{"compound": "monoclinic strontium phosphide (SrP₃)", "space_group": "C2/m, monoclinic", "method": "r2SCAN+rVV10", "mean surface energy of the equilibrium shape [J/m²]": 0.77, "share of the equilibrium shape on its main form of face [%]": 33, "flatness of the equilibrium shape": 1.17, "elongation of the equilibrium shape": 1.09, "sphericity of the equilibrium shape": 0.92, "formation energy of a 5 nm particle [eV per atom]": -0.657}
{"compound": "(0001) trigonal Rb₂Na₄Ba₆Sr₃Te₁₂ surface", "space_group": "P-3m1, trigonal", "method": "r2SCAN+rVV10", "semilocal ionisation energy [eV]": 1.58, "semilocal electron affinity [eV]": -0.62}
{"compound": "LiSr2BiSe", "space_group": "P63/mmc", "method": "r²SCAN", "density [g/cm³]": 5.18, "energy above competing phases [meV/atom]": 39, "cohesive energy [eV/atom]": 3.51}
{"compound": "tetragonal TiSiSe", "space_group": "P4/nmm, tetragonal", "method": "r²SCAN", "density [g/cm³]": 5.00, "energy above competing phases [meV/atom]": -1, "cohesive energy [eV/atom]": 4.89, "states at Fermi level [per eV per atom]": 0.19}
{"compound": "rhombohedral iron cobalt aluminum silicide (Fe₃CoAlSi₃)", "space_group": "R3, rhombohedral", "method": "r²SCAN", "density [g/cm³]": 6.26, "energy above competing phases [meV/atom]": 39, "cohesive energy [eV/atom]": 4.85, "states at Fermi level [per eV per atom]": 0.27}
{"compound": "tetragonal tantalum carbide (Ta₉C₁₀)", "space_group": "P4/m, tetragonal", "method": "a learned potential, on a structure that the potential relaxed and DFT didn't", "volume by a learned potential, on a structure that it relaxed and DFT didn't [Å³ per atom]": 11.44, "formation energy by a learned potential, on a structure that it relaxed and DFT didn't [eV per atom]": -0.541, "energy above rivals by a learned potential, on a structure that it relaxed and DFT didn't [meV per atom]": 157}
{"compound": "Mo2TcGe3Si3", "space_group": "P212121", "system": "interstitial H", "method": "r²SCAN", "binding energy of one added H atom [eV]": -1.39, "volume that one added H atom takes up [Å³]": 3.7, "change of the cell's net moment with one H atom added [μB]": 0.00}
{"compound": "tetragonal cesium potassium silicide (CsKSi₂)", "space_group": "I4₁/acd, tetragonal", "system": "neutral potassium vacancy (V_K)", "method": "r²SCAN", "change of the net moment by a vacancy [μB]": 0.95}
{"compound": "trigonal neodymium oxide (Nd₂O₃)", "space_group": "P-3m1, trigonal", "system": "(01-11) slab", "method": "r²SCAN", "remark": "about 0.5 eV more on a face of like energy; 4f levels left out", "semilocal ionisation energy [eV]": 5.54, "semilocal electron affinity [eV]": 1.30}
{"compound": "LaGaSb2", "space_group": "C2221", "method": "r2SCAN+rVV10", "energy of formation [eV per atom]": -0.83}
{"compound": "Ag3Hg(AsO4)Te", "space_group": "P213", "method": "r²SCAN", "net moment [μB per atom]": 0.00}
{"compound": "W2O3(PO4)2", "space_group": "P21/c", "method": "r2SCAN+U", "bulk modulus [GPa]": 73}